Computed values

When AlIn3P3Sb in R3m is calculated with DFT-r2SCAN, the density is 4.583 g/cc, the ⟨dNN⟩ is 2.555 Å, the length of lattice vector a is 4.203 Å, the lattice constant c is 41.64 Å and the mean distance between the phosphorus site and the 4 closest atoms is 2.552 Å.
We ran DFT-r2SCAN on TiTlAuAg2S4 in P-42m and found that its density is 5.716 g/cc, its ⟨dNN⟩ is 2.464 Å, its length of lattice vector a is 6.206 Å, its lattice constant c is 5.982 Å, its mean separation ⟨d⟩ between silver and its 4 closest neighbors is 2.575 Å and its mean separation ⟨d⟩ between gold and its 4 closest neighbors is 2.526 Å.
When HgNiRhSc in F-43m is calculated with DFT-r2SCAN, the density is 10.71 g/cc, the ⟨dNN⟩ is 2.737 Å, the length of lattice vector a is 6.321 Å and the mean distance between the mercury site and the 8 closest atoms is 2.737 Å.
We ran DFT-r2SCAN on Al3B2N5 in R3m and found that its density is 3.309 g/cc, its ⟨dNN⟩ is 1.688 Å, its length of lattice vector a is 2.907 Å, its lattice constant c is 35.51 Å and its mean first-shell distance at the N site is 1.763 Å.
When BeLi2S2 in Ibam is calculated with DFT-r2SCAN, the density is 1.959 g/cc, the ⟨dNN⟩ is 2.261 Å, the length of lattice vector a is 5.672 Å, the unit-cell parameter b is 9.941 Å, the lattice constant c is 5.233 Å and the mean separation ⟨d⟩ between lithium and its 10 closest neighbors is 2.803 Å.
We ran DFT-r2SCAN on ScZnAsSe in R3m and found that its density is 4.275 g/cc, its ⟨dNN⟩ is 2.493 Å, its length of lattice vector a is 4.145 Å, its lattice constant c is 20.70 Å and its mean distance between the scandium site and the 4 closest atoms is 2.599 Å.
We ran DFT-r2SCAN on Ga4Zn2Ca in I4/mmm and found that its density is 5.804 g/cc, its ⟨dNN⟩ is 2.642 Å, its length of lattice vector a is 7.362 Å, its lattice constant c is 4.748 Å and its mean distance between the zinc site and the 10 closest atoms is 2.813 Å.
When SnAl3Ca2Ge4 in Cm is calculated with DFT-r2SCAN, the density is 4.178 g/cc, the ⟨dNN⟩ is 2.663 Å, the length of lattice vector a is 15.96 Å, the unit-cell parameter b is 4.278 Å, the lattice constant c is 7.516 Å and the angle between the a and c axes of the conventional cell is 117.9 °.